Compound, Symmetry, Case, Theory, Remark, Result
alpha-quartz silica, P3221, "pair made of substitutional As on the Si site and substitutional N on the O site (As_Si–N_O), charge -1, spin 1/2, about C1 symmetry, nucleus: N with 1 Si at 1.64 Å and 1 As at 1.70 Å, part of the defect, 1.7 Å from the atom with the most spin", HSE06, this charge is never the stable one, principal component of A(¹⁴N) with the smallest absolute value 2.25 MHz; intermediate-magnitude principal value of the ¹⁴N hyperfine tensor 2.64 MHz; largest-magnitude principal value of the ¹⁴N hyperfine tensor 20.9 MHz; core polarisation term of the ¹⁴N isotropic HFCC -5.44 MHz
one Ir atom adsorbed on 6% biaxially tensile-strained free-standing pristine monolayer 1H-WSe2, -, -, r²SCAN+rVV10, not checked against measurements, energy barrier for passing through the monolayer from its lowest-energy site 1.66 eV
"dimerized (100) face of Si0.5Ge0.5 (2×1 reconstruction, every dimer atom singly H-terminated)", -, "reaction Ge-H* + AsH3 → Ge-AsH2* + H2, in-plane cell area 1.22 nm², pressure of the gas 10 Pa", transition-state theory on r²SCAN+rVV10, this method missed its lab check on sticking probabilities; one random arrangement of the alloy; with estimated vibrations, "log10 of the net rate per site in s⁻¹ at 150 °C, ignoring competing reactions -18.1; log10 of the net rate per site in s⁻¹ at 250 °C, ignoring competing reactions -14.3; log10 of the net rate per site in s⁻¹ at 350 °C, ignoring competing reactions -11.7; log10 of the net rate per site in s⁻¹ at 450 °C, ignoring competing reactions -9.8"
the aqueous cleavage of the Si-Si bond of Si(OH)-Si under the dimer of a nine-atom cage cut from Si(100) and capped with H (a cluster model of silicon) by OH⁻, -, "3 further explicit waters, etchant at 1 mol/L, associative path", ωB97M-V/SMD//B3LYP-D4, this method missed its lab check, Eel(product complex) − Eel(separated reactants) -159.7 kJ/mol
amorphous InGaZnO4, -, "O atom (neighbours Ga at 1.82 Å (which has 3 O), Ga at 1.84 Å (4 O), Zn at 1.99 Å (4 O); 3.09 Å from the defect) at an O vacancy (charge +1; the missing O was bonded to 1 In, 1 Ga and 2 Zn; nearest metals Ga at 1.9 Å, Zn at 2.0 Å, In at 2.5 Å, Zn at 2.6 Å and Zn at 3.3 Å)", r2SCAN, not checked against measurements; a learned potential made the glass; it may ionize in a larger cell; this form is never the stable one in HSE06, isotropic ¹⁷O hyperfine constant a_iso -38.7 MHz; ¹⁷O hyperfine tensor eigenvalue closest to zero -31.8 MHz; principal ¹⁷O HFCC (middle in magnitude) -32.2 MHz; ¹⁷O hyperfine tensor eigenvalue of greatest magnitude -52.1 MHz
gaseous GeF(OH), -, name: fluoro(hydroxo)germanium, ωB97M-V without VV10//ωB97X-D3(BJ), not checked against measurements, static isotropic electronic polarizability α_iso 5.14 Å^3
adsorbed AlBr(N(CH3)2)2 on the aluminum-terminated (110) surface of Al3Ti, -, -, rev-vdW-DF2, this method missed its lab check, "adsorption energy E_ads (negative = bound) -2.87 eV; formation energy relative to Al(s), HBr(g), CH4(g), NH3(g) and H2(g) -0.67 eV"
"thermal ALD of Ru on Ru(0001) from RuCl4, then SiH4", -, "doses: 10 Pa for 2 s then 100 Pa for 10 s, with 5 s purges", a mean-field microkinetic model on r²SCAN+rVV10//rev-vdW-DF2 (worse than guessing on published processes), "this model missed its lab check; some by-products' volatility is assumed; the precursor may be bound too weakly, as this method favours another spin; self-limited growth, with solid Ru2Si3 favoured", net Ru gain per ALD cycle at a substrate temperature of 100 °C 0.19 atoms/nm²